First-principles data

Crystal  Functional  Energy per unit interface area [J m⁻²]
OsO$_2$/Si(001) interface  r2SCAN  -3.41
Ni3Si on Si(111), with segregated In  r2SCAN  0.61
PtTe$_2$/AlGaN$_2$(000$\bar{1}$) interface  r2SCAN  1.80
TiB$_2$/ZnO(0001) interface  r2SCAN  0.12
Er3Si5 on Si(110), with segregated Cl  r2SCAN  0.08
YNi$_3$/Si(001) interface  r2SCAN  -0.08
V$_3$Pd/GaN(10$\bar{1}$0) interface  r2SCAN  1.49
RhSb on GaN(000-1)  r2SCAN  2.11
TiGe$_2$/GaP(001) interface  r2SCAN  0.89
PtSi/ZnSe(110) interface  r2SCAN  1.10
MoSi$_2$/Si(001) interface, with As segregated at the interface  r2SCAN  1.64
HfGe$_2$/CdS(0001) interface  r2SCAN  -0.48
Hf$_2$Ni/GaSb(110) interface  r2SCAN  0.12
LaPd$_5$/GaAs(001) interface  r2SCAN  -0.08
Ru$_2$Si/CdZnTe$_2$(110) interface  r2SCAN  1.36
Y3Si5 on Si(001), with segregated Sn  r2SCAN  1.08
Ti3Ir on ZnS(001)  r2SCAN  -0.02
Ti$_2$Cu$_3$/GaAs(001) interface  r2SCAN  -0.10
Rh$_2$Ge/Ge(111) interface  r2SCAN  0.52
AuSn/Ge(001) interface  r2SCAN  0.72
HfGa$_3$/ZnO(0001) interface  r2SCAN  -2.16
NbAl3 on F-terminated diamond(110)  r2SCAN  -3.57
Lu$_3$Si$_5$/Si(001) interface, with Mo segregated at the interface  r2SCAN  0.80
Nb$_6$C$_5$/Si(111) interface  r2SCAN  1.23
OsB2 on β-Ga2O3(001)  r2SCAN  1.26
Ni$_2$Si/Si(111) interface, with Bi segregated at the interface  r2SCAN  1.05
V$_2$Ga$_5$/Ga$_2$AsSb(001) interface  r2SCAN  0.92
WGe$_2$/GaN(000$\bar{1}$) interface  r2SCAN  1.67
VIr$_3$/c-BN(110) interface  r2SCAN  4.02
Nb/H-terminated diamond(111) interface  r2SCAN  1.18
Sc/CdSe(000$\bar{1}$) interface  r2SCAN  -1.82
CaSi on Si(110), with segregated Pt  r2SCAN  0.16